- monoclinic CaGe₇N₁₀ [No. 7]: r2SCAN average Bader volume per Ca atom 16.0 Å³, average Bader volume per Ge atom 8.9 Å³, average Bader volume per N atom 17.0 Å³
- orthorhombic Sr₃AlSb₃ [No. 64]: r2SCAN+rVV10 average Bader volume per Sr atom 21.8 Å³, average Bader volume per Al atom 10.1 Å³, average Bader volume per Sb atom 54.4 Å³
- C17H17NO5 [P-1]: r2SCAN+rVV10 average Bader volume per C atom 9.3 Å³, average Bader volume per H atom 6.4 Å³, average Bader volume per O atom 16.5 Å³, average Bader volume per N atom 10.5 Å³
- cubic Zr₄MoNi [No. 216]: r2SCAN average Bader volume per Zr atom 17.8 Å³, average Bader volume per Mo atom 25.7 Å³, average Bader volume per Ni atom 22.4 Å³
- orthorhombic Ni₂Pt₅Ge [No. 55]: r2SCAN average Bader volume per Ni atom 9.9 Å³, average Bader volume per Pt atom 16.6 Å³, average Bader volume per Ge atom 11.0 Å³
- NbVFe2 [P4/mmm]: r2SCAN average Bader volume per Nb atom 15.0 Å³, average Bader volume per V atom 10.7 Å³, average Bader volume per Fe atom 14.5 Å³
- orthorhombic EuYNi₂Ge₄ [No. 38]: r2SCAN average Bader volume per Eu atom 18.6 Å³, average Bader volume per Y atom 15.9 Å³, average Bader volume per Ni atom 14.5 Å³, average Bader volume per Ge atom 20.4 Å³
- Ag4ICl8 [C2/m]: r2SCAN+rVV10 average Bader volume per Ag atom 18.4 Å³, average Bader volume per I atom 28.5 Å³, average Bader volume per Cl atom 28.2 Å³
- tetragonal MnPt₁₅Cu₄ [No. 123]: r2SCAN average Bader volume per Mn atom 9.4 Å³, average Bader volume per Pt atom 16.1 Å³, average Bader volume per Cu atom 9.9 Å³
- tetragonal Y₂ZnGa [No. 123]: r2SCAN average Bader volume per Y atom 17.4 Å³, average Bader volume per Zn atom 26.8 Å³, average Bader volume per Ga atom 29.1 Å³
- cubic MgPtCuIn [No. 216]: r2SCAN average Bader volume per Mg atom 5.5 Å³, average Bader volume per Pt atom 26.4 Å³, average Bader volume per Cu atom 15.9 Å³, average Bader volume per In atom 17.1 Å³
- tetragonal LaYIn [No. 107]: r2SCAN average Bader volume per La atom 32.8 Å³, average Bader volume per Y atom 24.0 Å³, average Bader volume per In atom 38.4 Å³